{"compound": "hexagonal MgIr₂", "space_group": "P6₃/mmc, no. 194", "method": "r²SCAN", "Fermi-level density of states g(EF) in the presence of SOC [per eV per atom]": 0.71, "cohesive energy including spin-orbit coupling [eV per atom]": 5.16}
{"compound": "monoclinic W₃Al₈", "space_group": "C2/m, no. 12", "method": "r²SCAN", "Fermi-level density of states g(EF) in the presence of SOC [per eV per atom]": 0.07, "cohesive energy including spin-orbit coupling [eV per atom]": 4.87}